Computed values

wurtzite gallium antimonide in P6_3mc, No. 186, germanium on the gallium site, x_Ge = 25%; DFT (r2SCAN); cell parameter a: 4.413 Å; cell length c: 7.001 Å; average distance from the dopant site to its 4 nearest neighbors: 2.676 Å; volumetric strain based on volume per atom: 2.282 %